First-principles data

Crystal  Symmetry  Theory  Bulk resistivity times mean free path along the axis where the product is largest [×10⁻¹⁶ Ω m²]
Ta2Ni4Zn3  P-3m1  r2SCAN meta-GGA  13.4